{"compound": "orthorhombic LaPd", "space_group": "Cmcm", "system": "geometry optimized at the r²SCAN level, axis convention a < c < b", "method": "DFT (r2SCAN)", "vF (Fermi-surface average) [×10⁵ m/s]": 5.82}